CHGNet 0.3.0 (machine-learned potential) run on monoclinic Ni2Fe intermetallic in No. 10, +1.8% shear deformation between [010] and [001] finished: strain energy per atom = 0.357 meV per atom, shear stress = 0.582 GPa
PET-OMat-S (machine-learned potential) run on Mo4GaTe4Se4 in F-43m, +1.5% biaxial strain in the (001) plane finished: strain energy per atom = 3.680 meV per atom, half-trace of the in-plane stress tensor (compression negative) = 1.421 GPa
CHGNet 0.3.0 (machine-learned potential) run on triclinic ordered PtSe0.125S0.875 in No. 1, +1.6% [010] uniaxial strain finished: strain energy per atom = 0.602 meV per atom, uniaxial normal stress (compression negative) = 0.707 GPa
PET-OMat-S (machine-learned potential) run on orthorhombic ordered In0.4Al0.6As0.6Sb0.4 in No. 44, biaxial ε∥ = +0.5%, (001) plane finished: strain energy per atom = 0.322 meV per atom, half-trace of the in-plane stress tensor (compression negative) = 0.362 GPa
PET-MAD-S 1.6+D3(BJ) (machine-learned potential) run on trigonal Ga5 In1 P2 Sb4 in No. 156, biaxial ε∥ = +0.75%, (0001) plane finished: strain energy per atom = 1.105 meV per atom, half-trace of the in-plane stress tensor (compression negative) = 0.880 GPa
MACE-MPA-0 (machine-learned potential) run on monoclinic niobium vanadium nitride (Nb2VN3) in No. 8, +1.2% [100] uniaxial strain finished: strain energy per atom = 1.533 meV per atom, uniaxial normal stress (compression negative) = 4.067 GPa
MACE-MPA-0 (machine-learned potential) run on trigonal Al1 Sb1 Si1 in No. 156, biaxial ε∥ = -3%, (11-20) plane finished: strain energy per atom = 16.38 meV per atom, half-trace of the in-plane stress tensor (compression negative) = -3.340 GPa
DFT (PBEsol) run on orthorhombic ordered In0.2Ga0.8P0.8Sb0.2 in No. 44, +2% equibiaxial strain in (001), other strain components zero finished: strain energy per atom = 8.295 meV per atom, half-trace of the in-plane stress tensor (compression negative) = 2.968 GPa
SevenNet-0 (machine-learned potential) run on tetragonal lanthanum scandium aluminum oxide (LaScAl2O6) in No. 123, +0.75% shear deformation between [100] and [001] finished: strain energy per atom = 0.182 meV per atom, shear stress = 0.747 GPa
MACE-MPA-0 (machine-learned potential) run on tetragonal ordered Sn0.2Ge0.8Se0.6Te0.4 in No. 107, biaxial ε∥ = +1%, (110) plane finished: strain energy per atom = 1.691 meV per atom, half-trace of the in-plane stress tensor (compression negative) = 1.005 GPa
rVV10 run on monoclinic indium selenide (InSe) in No. 12, -2% [100] uniaxial strain (remark: doubtful: it relaxed to a cell whose proportions differ from the given one's by over 8%) finished: strain energy per atom = 2.106 meV per atom, uniaxial normal stress (compression negative) = -1.173 GPa
MACE-MPA-0 (machine-learned potential) run on orthorhombic titanium nickel silicide (TiNi2Si6) in No. 71, biaxial ε∥ = +2%, (010) plane finished: strain energy per atom = 4.296 meV per atom, half-trace of the in-plane stress tensor (compression negative) = 2.418 GPa
DFT (r2SCAN) run on trigonal MgPd3Cu2 intermetallic in No. 164, biaxial ε∥ = +4.5%, (10-10) plane finished: strain energy per atom = 34.81 meV per atom, half-trace of the in-plane stress tensor (compression negative) = 8.388 GPa
MACE-MPA-0 (machine-learned potential) run on CrNi6Sb in P4/mmm, +1.6% uniaxial strain along [110], other dimensions held finished: strain energy per atom = 2.764 meV per atom, uniaxial normal stress (compression negative) = 4.451 GPa
PET-MAD-S 1.6+D3(BJ) (machine-learned potential) run on trigonal strontium magnesium zinc fluoride (SrMgZnF6) in No. 149, biaxial ε∥ = +1%, (0001) plane finished: strain energy per atom = 0.932 meV per atom, half-trace of the in-plane stress tensor (compression negative) = 1.084 GPa
PET-OMAD-S (machine-learned potential) run on trigonal Pb7Bi2 intermetallic in No. 162, biaxial ε∥ = -0.8%, (0001) plane finished: strain energy per atom = 0.736 meV per atom, half-trace of the in-plane stress tensor (compression negative) = -0.499 GPa
MACE-MPA-0 (machine-learned potential) run on delafossite PdCoO2 in R-3m, +2% uniaxial strain along [0001] finished: strain energy per atom = 3.770 meV per atom, uniaxial normal stress (compression negative) = 5.385 GPa
PET-OMat-S+D3(BJ) (machine-learned potential) run on triclinic C7H5NO5 in No. 2, +1.6% equibiaxial strain in (100), other strain components zero finished: strain energy per atom = 0.529 meV per atom, half-trace of the in-plane stress tensor (compression negative) = 0.488 GPa
rev-vdW-DF2 run on trigonal Bi2 Sb1 Te3 in No. 164, uniaxially strained by -4.5% along [0001], zero transverse strain (remark: doubtful) finished: strain energy per atom = 12.16 meV per atom
hybrid DFT (HSE06) run on monoclinic Be3 Ge4 Mg1 P8 in No. 5, -2.25% equibiaxial strain in (001), other strain components zero (remark: doubtful: two programs disagree under PBEsol) finished: strain energy per atom = 13.47 meV per atom
MACE-MPA-0 (machine-learned potential) run on monoclinic Al1 B1 Cu4 Ga2 S8 in No. 5, -1.5% equibiaxial strain in (001), other strain components zero finished: strain energy per atom = 4.808 meV per atom, half-trace of the in-plane stress tensor (compression negative) = -2.993 GPa
rev-vdW-DF2 run on hexagonal Cl2 F1 La1 in No. 194, biaxial ε∥ = -0.8%, (0001) plane finished: strain energy per atom = 1.523 meV per atom, half-trace of the in-plane stress tensor (compression negative) = -1.273 GPa
DFT (r2SCAN) run on monoclinic F2 O6 Sc1 Se2 Y1 in No. 6, biaxial ε∥ = -0.8%, (010) plane finished: strain energy per atom = 1.397 meV per atom, half-trace of the in-plane stress tensor (compression negative) = -1.400 GPa
DFT (PBEsol) run on tetragonal Ta5Pd2 intermetallic in No. 139, +3.6% [100] uniaxial strain (remark: doubtful) finished: strain energy per atom = 9.217 meV per atom
MACE-MPA-0 (machine-learned potential) run on monoclinic fergusonite LuNbO4, biaxial ε∥ = +4.5%, (001) plane finished: strain energy per atom = 17.17 meV per atom, half-trace of the in-plane stress tensor (compression negative) = 1.855 GPa
EAM (force field) run on orthorhombic Ta3Mo5 intermetallic in No. 44, biaxial ε∥ = +1%, (100) plane finished: strain energy per atom = 3.741 meV per atom, half-trace of the in-plane stress tensor (compression negative) = 3.633 GPa
vdW-DF-cx run on K2GeF6 in P-3m1, +2.4% biaxial strain in the (0001) plane, other dimensions held finished: strain energy per atom = 3.802 meV per atom, half-trace of the in-plane stress tensor (compression negative) = 1.609 GPa
hybrid DFT (HSE06) run on NbCo2 in P63/mmc, -1.5% uniaxial strain along [0001] (remark: doubtful) finished: strain energy per atom = 2.116 meV per atom, uniaxial normal stress (compression negative) = -3.085 GPa
DFT (r2SCAN) run on rhombohedral V7Cr6 intermetallic in No. 166, biaxial ε∥ = +4.5%, (0001) plane (remark: doubtful) finished: strain energy per atom = 46.02 meV per atom
PET-OMat-S+D3(BJ) (machine-learned potential) run on CsKTeF6 in P312, +3.6% shear strain between [0001] and [11-20] finished: strain energy per atom = 0.577 meV per atom, shear stress = 0.223 GPa
PET-OMat-S (machine-learned potential) run on Ta3N5 in Cmcm, +1.5% uniaxial strain along [001] finished: strain energy per atom = 2.672 meV per atom, uniaxial normal stress (compression negative) = 4.225 GPa
OFR2 run on B2 IrAl in Pm-3m, +1.5% uniaxial strain along [001] finished: strain energy per atom = 2.171 meV per atom, uniaxial normal stress (compression negative) = 2.103 GPa